{"compound": "C2H6Cd", "space_group": "P21/c", "method": "HSE06+D3(BJ)", "remark": "doubtful", "effective mass of electrons [m₀]": 1.31}
{"compound": "La4SnPbO10", "space_group": "P2/m", "system": "+1.5% uniaxial strain along [010]", "method": "PBEsol", "effective mass of electrons [m₀]": 0.38}
{"compound": "monoclinic InAuGeSe2S2", "space_group": "C2, #5", "system": "under uniaxial strain of +0.8% in the [100] direction", "method": "r²SCAN", "effective mass of electrons [m₀]": 0.16}
{"compound": "YBrClI", "space_group": "P-1", "method": "r2SCAN+D3(BJ)", "effective mass of electrons [m₀]": 1.28}